Calculated properties

- Sc2HfWO in P4/mmm: CHGNet 0.3.0 (machine-learned potential) C44 37.22 GPa, Poisson's ratio (Hill) 0.400, vL (polycrystal) 4.133 km/s, transverse acoustic velocity vT in polycrystalline form 1.685 km/s, Debye temperature derived from elastic moduli 219.8 K
- CdSbO2Cl in P21/m: SevenNet-0+D3(BJ) (machine-learned potential) softest optical mode frequency at q = 0 (negative if unstable) 67.07 cm-1
- Nb4CN in P-3m1: GGA-PBEsol electronic density of states near the Fermi level (within about 0.2 eV) 0.404 states/eV per atom, G_Hill 116.2 GPa, aggregate Young's modulus Y (VRH) 300.5 GPa, C11 435.8 GPa, C12 139.1 GPa, C13 151.4 GPa
- CuSnF6 in P-1, -1.5% uniaxial strain along [010]: r2SCAN meta-GGA (remark: without LO-TO splitting) maximum zone-center phonon frequency (no LO-TO splitting) 611 cm-1
- AgIn2AsS2 in I-4m2, 4 GPa: GW (G₀W₀@HSE06) calculated electronic band gap 1.05 eV
- RbBe4As3 in P4/mmm, lattice parameters set to KBe4As3 values: PBEsol0 calculated electronic band gap 1.71 eV
- Na2HOCl in P4mm: r2SCAN+D3(BJ) (remark: without LO-TO splitting) maximum zone-center phonon frequency (no LO-TO splitting) 3764 cm-1
- ZrHfRu in I4mm: AM05 electronic density of states near the Fermi level (within about 0.2 eV) 1.024 states/eV per atom, avg. Fermi velocity vF 3.063 10⁵ m/s, direction-averaged Drude plasma frequency 4.398 eV, ab-plane unscreened plasma frequency 4.912 eV, c-axis Drude plasma frequency 3.127 eV, (ρλ)_avg over directions 9.777 10⁻¹⁶ Ω m²
- cubic boron monoarsenide, uniaxially strained by +0.8% along [110]: r2SCAN meta-GGA mass per unit volume 5.161 g/cc, mean nearest-neighbor separation 2.073 angstrom, distance from arsenic to the closest atom in its first coordination shell 2.073 angstrom, longest As–X distance (X = first-shell neighbor) 2.081 angstrom, average lateral strain -0.099 % [lab value: unstrained BAs (zincblende, F-43m): density = 5.22 g/cm³ (300 K)]
- Ti3WPd2 in Cmmm, at 3 GPa: r2SCAN meta-GGA (remark: without LO-TO splitting) maximum zone-center phonon frequency (no LO-TO splitting) 268 cm-1
- V4AlZn5 in P1: GGA-PBEsol Debye temperature derived from elastic moduli 388.1 K
- Te4AsP3Se2 in Cm: r2SCAN+D3(BJ) V/N 25.4 A^3/atom